Computed values

With PBEsol+DMFT, we obtain for Mn substituting for Co (site 4 of 4) in RuCo2Cu (R3m) (25% Mn) a largest lasting moment of a d shell in the paramagnet of 2.788 μB and a largest instantaneous moment of a d shell of 3.197 μB.
With r2SCAN+SOC, we obtain for Sb substituting for Ta in TaWN (P4/nmm) (1 in 8) a density of states within about 0.4 eV of the Fermi level of 0.253 states/eV per atom.
Calculations on Cr substituting for Mn in NaMnO4 (P21/c) (1 in 4) with r2SCAN+rVV10 (remark: doubtful: it relaxed to a cell whose proportions differ from the given one's by over 8%) yield a net spin moment of the cell of 1 μB and a largest spin moment on one atom of 0.647 μB.
Calculations on the (100) surface of Ti2TaSi2 (P4/mbm) (10.0 Å film) with DFT (PBEsol) yield a density of states within about 0.2 eV of the Fermi level of 0.864 states/eV per atom.
Calculations on MgCdZnSe₃ (P6₃mc, hexagonal) with DFT (PBEsol) yield a hole mass (harmonic mean over directions) of 0.314 m_e, a shear modulus (Hill average) of 17.36 GPa, a Young's modulus (Hill average) of 46.96 GPa, an elastic constant C11 of 76.71 GPa and an elastic constant C12 of 43.08 GPa.
Calculations on InGa₂TeSe₂ (Cm, monoclinic) with r2SCAN+D3(BJ) yield a formation energy of -0.56 eV/atom.
Calculations on Zn-site Nb (Nb_Zn) in ZnAl₂O₄ spinel (substitution level 1/8) with SevenNet-l3i5 (machine-learned potential) yield a substitution energy of 3.41 eV.
Calculations on the (112̄0) YFeGe₂ surface (R3̄m, rhombohedral) (film thickness 4.0 Å) with hybrid DFT (HSE06) (remark: not the ground state) yield a density of states within about 0.2 eV of the Fermi level of 0.303 states/eV per atom, a spin polarisation near the Fermi level of -36.45 % and a largest spin moment on one atom of 2.894 μB.
With DFT (PBEsol), we obtain for CoGa₂ (Fddd, orthorhombic) an elastic Debye temperature of 346.0 K.
With DFT (PBEsol), we obtain for a neutral Ni monovacancy (V_Ni) in Hf₂NiAl₃ (R3̄m, rhombohedral) (24-atom supercell, elemental reference states) a formation energy of 2.60 eV.
Calculations on Cd substituting for V in ilmenite-type CuVO3 (R-3) (1 in 8) with r2SCAN+rVV10 yield a net spin moment of the cell of 3 μB and a largest spin moment on one atom of 0.482 μB.
With DFT (r2SCAN), we obtain for the (11-20) surface of Nb3V4Sn2 (P-3m1) (9.0 Å film) a surface energy of 2.02 J/m2.
Calculations on the (112̄0) FePt₃Ni₃ surface (R3m, rhombohedral) (film thickness 6.6 Å) with PET-OMat-S (machine-learned potential) yield a surface energy of 2.19 J/m2.
With DFT (r2SCAN), we obtain for a neutral Ag monovacancy (V_Ag) (next to 6 Ag and 6 In) in Ag₅In₄ (P1̄, triclinic) (calculated in a cell of 36 atoms) a mean outward shift of the defect site's first shell of neighbours of -0.032 Å and a largest shift of a host atom of 0.293 Å.
With DFT (PBEsol), we obtain for Rh-site Ru (Ru_Rh) in ScZnRhO₄ (Imma, orthorhombic) (substitution level 1/4) a net spin moment of the cell of 1 μB and a largest spin moment on one atom of 0.581 μB.
Calculations on CoPdNi₄ (P3m1, trigonal) with DFT (PBEsol) yield a volume of 11.2 Å³/atom.